Compound  Symmetry  Case  Theory  Remark  Top optical phonon [cm-1]
ZnCd2STe2  P3m1  -  r2SCAN  without LO-TO splitting  274
TiTaS3Se  P3m1  -  rVV10  without LO-TO splitting  360
KYO2  P63/mmc  -  PBEsol  without LO-TO splitting  507
D022 VPt3  -  +1.5% [110] uniaxial strain, lateral dimensions fixed  r2SCAN  without LO-TO splitting  186
CuGaC4N4  P-43m  -  r2SCAN  without LO-TO splitting  2282
MgBe5S2Te4  P3m1  +1.5% axial strain in the [0001] direction  HSE06  without LO-TO splitting  604
NaLuPo2  R-3m  -  r2SCAN  without LO-TO splitting  148
Cu5In  C2/m  (001) biaxial strain, ε = +3%  r2SCAN  without LO-TO splitting  234
ZrHfNbN3  P3m1  (0001) biaxial strain, ε = -1.5%  PBEsol  without LO-TO splitting  557
CaMg5P4  P-3m1  +2.4% biaxial strain in the (0001) plane  HSE06  without LO-TO splitting  355
HfNiBi  F-43m  -1.5% biaxial strain in the (110) plane  r2SCAN  without LO-TO splitting  199
MgMo2Au3  P4/mmm  -  SevenNet-l3i5 (machine-learned potential)  without LO-TO splitting  281
Mn2FeIn  P4/mmm  -  BEEF-vdW  doubtful: it relaxed to a cell whose proportions differ from the given one's by over 8%; without LO-TO splitting  244
Ag2CdSiTe4  I-42m  in the unit cell of Ag2ZnSiTe4  r2SCAN  without LO-TO splitting  372
Y5B  R-3m  -  PET-OMat-S (machine-learned potential)  without LO-TO splitting  453
Pb4Cd2Se5Te  P-3m1  +0.75% biaxial strain in the (0001) plane  HSE06  without LO-TO splitting  154
Ga4AlN4As  I-4m2  -  HSE06  without LO-TO splitting  688
MgHg2Te3  Imm2  at 2 GPa  PET-OMat-S (machine-learned potential)  without LO-TO splitting  257
Ir3Au  R-3m  (0001) biaxial strain, ε = -1%  SevenNet-0 (machine-learned potential)  without LO-TO splitting  131
Al3GaO4  P1  +1.2% axial strain in the [001] direction  r2SCAN  without LO-TO splitting  744
Al2SnS  I-42d  -  LDA  without LO-TO splitting  353
Ti2In  Cmcm  -2.25% biaxial strain parallel to (001), zero out-of-plane strain  PBEsol  without LO-TO splitting  297
Cs4ZnSb2  R-3m  -  PBEsol  without LO-TO splitting  276
Al4P3As  R-3m  -  LDA  without LO-TO splitting  356
Cu2As  Fm-3m  in the unit cell of Rh2As  MACE-MPA-0 (machine-learned potential)  without LO-TO splitting  178
MgHg3S4  P3m1  applied [1-100]–[0001] shear of +6.75%  r2SCAN  without LO-TO splitting  345
MgSnO3  R-3c  -  r2SCAN  without LO-TO splitting  718
Y2CoGa3  Cm  -  PBEsol  without LO-TO splitting  229
MgAgInTe3  Cm  -  HSE03  without LO-TO splitting  256
Ba3SrZn2As2Sb2  Pm  -  PET-OMat-S (machine-learned potential)  without LO-TO splitting  239
Cu2AlBiO6  R3  -  r2SCAN  without LO-TO splitting  581
NaInGeO4  I-4  -  PBEsol  without LO-TO splitting  772